First-principles data

With PBEsol on HSE06 geometries, we obtain for P at the O position in monoclinic hafnium(IV) oxide (charge state +2, total spin 1/2, O site with CN = 3 (avg. O–Hf 2.08 Å), point group ≈ C1) (remark: this charge is never the stable one) a net spin on all the Hf atoms of 0.15 electrons, a net spin on all the O atoms of 0.34 electrons and a net spin on all the P atoms of 0.51 electrons.

With HSE06 hybrid DFT, we obtain for N at an interstitial site in HfZrO4 (hafnium zirconate) in Pc, monoclinic (polar orthorhombic phase, alternating Hf/Zr (001) layers, charge state +2, S = 1/2, approximately C1 symmetry) a net spin on all the Hf atoms of 0.03 electrons, a net spin on all the N atoms of 0.58 electrons, a net spin on all the O atoms of 0.39 electrons and a net spin on all the Zr atoms of 0.00 electrons.